DFT results

With rev-vdW-DF2, we obtain for adsorbed F atom on HfN(100) with mixed Hf–N termination a ΔZPVE on adsorption of 0.05 eV, a net QTAIM charge on the adsorbate of -0.74 e, a ΔΦ (after minus before adsorption) at one adsorbate per 1.03 nm² of 0.43 eV and a wavenumber of the stiffest harmonic adsorbate mode of 518 cm^-1.

With rev-vdW-DF2, we obtain for the CH2CH2CH2CH2CHCH ring adsorbed on Si/Ti-terminated Ti5Si3(0001) (remark: the program warned about an electronic state) a ΔZPVE on adsorption of -0.02 eV, a net QTAIM charge on the adsorbate of -0.91 e, a ΔΦ (after minus before adsorption) at one adsorbate per 1.44 nm² of -0.68 eV and a wavenumber of the stiffest harmonic adsorbate mode of 2988 cm^-1.

Calculations on the Si2Cl6 adsorbate on a Si/Ti-terminated (131) slab of C54-type TiSi2 (bulk axes a < b < c) with rev-vdW-DF2 yield a ΔZPVE on adsorption of 0.01 eV, a net QTAIM charge on the adsorbate of -0.17 e, a ΔΦ (after minus before adsorption) at one adsorbate per 1.11 nm² of -0.54 eV and a wavenumber of the stiffest harmonic adsorbate mode of 586 cm^-1.